formula, space group, system, theory, result, expt.
GeSe, Pnma, constrained to the SnSe lattice, rVV10, calculated VBM–CBM gap 0.99 eV, unstrained GeSe (orthorhombic): band gap 1.2 eV (approximate value)
cubic NaTaO3, Pm-3m, -, LDA+SOC, electron band mass 0.38 m₀, -
Al4S2SeTe, P3m1, +3% uniaxial strain parallel to [11-20], r2SCAN+D4, directionally averaged hole effective mass (harmonic mean) 0.308 m₀, -
Ba2O6TaTi, P4/mmm, (001) in-plane biaxial strain of -1%, PBE+rVV10L, cell volume per atom 13.4 Å³/atom, -